DFT results

Formula & Space group & Case & Method & Remark & E_form [eV] \\
\hline
YScAlInN4 & P2/m & neutral Va_Sc, 32-atom supercell, referenced to the pure elements & rSCAN & doubtful: it includes the strain energy of another functional's geometry & 9.17 \\